formula  symmetry  method  remark  total magnetic moment per atom [μB/atom]
UBe₁₄C₈  P-3m1, #164  r2SCAN meta-GGA  the magnetic order is undecided  0.00
half-Heusler LiMgSb  -  DFT (PBEsol)  -  0.00
NbBeB  Pmma  r2SCAN meta-GGA  -  0.00
CaTe₃  P-3m1, #164  r2SCAN+rVV10  -  0.00